Computed values

Si2N2O, knocked-on silicon atom, sinoite-type, a > b > c, 3 N + 1 O coordinated site, 200 atoms, T = 0 K, recoil ~3° off a bond line and tilted toward that bonded atom, 3° off the closest bond, 97° to the c axis, passing 0.1 Å from the O atom 1.6 Å ahead, one run with a 32.6 eV recoil | r²SCAN molecular dynamics | primary knock-on atom (PKA) kinetic energy E_k at a simulation time of 37.39 fs 0.93 eV | primary knock-on atom (PKA) kinetic energy E_k at a simulation time of 56.9 fs 0.30 eV | primary knock-on atom (PKA) kinetic energy E_k at a simulation time of 82 fs 0.80 eV | primary knock-on atom (PKA) kinetic energy E_k at a simulation time of 123.86 fs 0.04 eV | primary knock-on atom (PKA) kinetic energy E_k at a simulation time of 184.96 fs 0.08 eV | primary knock-on atom (PKA) kinetic energy E_k at a simulation time of 276.7 fs 0.01 eV
WS2 (tungsten sulfide), knocked-on sulfur atom, 2H stacking, CN = 3 (W), 150-atom cell, 0 K, cell parameters from r2SCAN+rVV10, launched in the [-1 0.04 0.96 0.42] direction, 4° off the nearest bond, miss distance 0.2 Å from the W atom 2.4 Å in front, one MD trajectory, 17.2 eV PKA | r²SCAN molecular dynamics | primary knock-on atom (PKA) kinetic energy E_k at a simulation time of 445.55 fs 0.15 eV | primary knock-on atom (PKA) kinetic energy E_k at a simulation time of 663.19 fs 0.10 eV | primary knock-on atom (PKA) kinetic energy E_k at a simulation time of 992.3 fs 0.01 eV
AlSb (aluminum antimonide) in F-43m, knocked-on antimony atom, E_PKA = 14.3 eV, one run, T = 0 K, 144 atoms, CN = 4 (Al), initial velocity along [0.32 -0.48 1], 26° off the PKA→bonded neighbor vector, impact parameter b = 1.2 Å to Al 2.4 Å ahead | r²SCAN molecular dynamics | primary knock-on atom (PKA) kinetic energy E_k at a simulation time of 76.36 fs 2.58 eV | primary knock-on atom (PKA) kinetic energy E_k at a simulation time of 117.1 fs 1.38 eV | primary knock-on atom (PKA) kinetic energy E_k at a simulation time of 170.67 fs 0.17 eV | primary knock-on atom (PKA) kinetic energy E_k at a simulation time of 258.32 fs 0.35 eV | primary knock-on atom (PKA) kinetic energy E_k at a simulation time of 384.94 fs 1.23 eV | primary knock-on atom (PKA) kinetic energy E_k at a simulation time of 576.07 fs 0.79 eV
InGaZnO4 (indium gallium zinc oxide), knocked-on oxygen atom, layered, Ga/Zn ordering, b < a < c, PKA with 2 Ga and 2 Zn nearest neighbours, 182 atoms at 0 K, fired in the [0.73 1 0.09] direction, 38° from the closest bond, track passing 0.5 Å from the O atom 3.2 Å ahead, one simulation of a 15.7 eV kick | r²SCAN molecular dynamics (remark: may be off, as a trajectory didn't conserve energy well) | primary knock-on atom (PKA) kinetic energy E_k at a simulation time of 28.78 fs 1.17 eV | primary knock-on atom (PKA) kinetic energy E_k at a simulation time of 42.28 fs 0.51 eV | primary knock-on atom (PKA) kinetic energy E_k at a simulation time of 63.67 fs 0.66 eV | primary knock-on atom (PKA) kinetic energy E_k at a simulation time of 95.78 fs 0.36 eV | primary knock-on atom (PKA) kinetic energy E_k at a simulation time of 140.77 fs 0.05 eV | primary knock-on atom (PKA) kinetic energy E_k at a simulation time of 208.27 fs 0.14 eV